At the DFT-LDA level, Sc2Rh4Zn2B (space group I4/mmm) shows a volume of 13.5 Å³ per atom. At the PET-MAD-S 1.6 (machine-learned potential) level, ScPdAuAg intermetallic (space group I-4m2) (remark: doubtful: it relaxed to a cell whose proportions differ from the given one's by over 8%) shows a volume of 17.1 Å³ per atom. At the PET-OMAD-S (machine-learned potential) level, HgAlGaSe2Te2 (space group C2) shows a volume of 28.5 Å³ per atom. According to GGA-PBEsol, Y3NiCu2Al3 intermetallic (space group P-62m) has a volume of 18.2 Å³ per atom.